Calculated properties

Calculations on Mg3MoP4 (Pmn21) with DFT (r2SCAN) yield a volume per atom of 24 Å³/atom.